DFT results

1. NbWS2Se2, 2D sheet, uniaxially strained by -0.5% along a shortest lattice vector: DFT (PBE) (remark: doubtful) workfunction 5.34 eV
2. NbTiS4, 2D sheet: DFT (PBE) workfunction 6.13 eV
3. InAsS4, 2D sheet, isotropic in-plane strain of +2%: DFT (PBE) workfunction 6.27 eV
4. HfSnSe4, 2D sheet, isotropic in-plane strain of +1%: HSEsol workfunction 6.36 eV
5. NbSe2 (niobium diselenide), 2D sheet: DFT (LDA) workfunction 5.78 eV
6. TaSe2 (tantalum diselenide), 2D sheet: DFT (PBEsol) workfunction 5.44 eV
7. VMoS2Se2, sheet: DFT (r2SCAN) (remark: doubtful) workfunction 4.89 eV
8. NbSSe, sheet: DFT (PBEsol) workfunction 5.83 eV
9. TiVS4, 2D sheet: DFT (PBEsol) workfunction 5.61 eV
10. BiVTe3, 2D sheet: DFT (PBE) (remark: doubtful) workfunction 4.31 eV
11. NbWS4, 2D sheet, isotropic in-plane strain of +3%: DFT (PBEsol) workfunction 6.02 eV
12. SnSTe, 2D sheet: DFT (PBE) (remark: doubtful) workfunction 5.53 eV
13. C (carbon), 2D sheet: HSEsol (remark: doubtful) workfunction 4.35 eV
14. ZrTe2 (zirconium ditelluride), 2D sheet, uniaxially strained by +0.5% along a shortest lattice vector: DFT (PBEsol) workfunction 4.95 eV
15. Sn3WS4Se4, 2D sheet, lattice parameters set to Mo3WS4Se4 values: DFT (PBE) (remark: doubtful) workfunction 4.65 eV
16. ZrSnSe4, 2D sheet: DFT (r2SCAN) workfunction 6.04 eV
17. Ag2Ga2SeSTe2, 2D sheet: DFT (PBE) (remark: doubtful) workfunction 4.88 eV
18. MoReSe4, 2D sheet, isotropic in-plane strain of -1%: DFT (LDA) workfunction 4.49 eV
19. ZrTiTe4, 2D sheet, isotropic in-plane strain of +1.2%: DFT (PBE) workfunction 4.92 eV
20. HfZrSe10, 2D sheet: DFT (LDA) workfunction 5.16 eV
21. TaMoSe4, 2D sheet, uniaxial strain of +2% in the sheet plane, transverse to the shortest primitive vector: DFT (r2SCAN) workfunction 5.62 eV
22. FeCoO4, 2D sheet: rSCAN workfunction 7.74 eV
23. NbMoS3Se, sheet, +1% biaxial strain in its plane: AM05 (remark: doubtful) workfunction 5.91 eV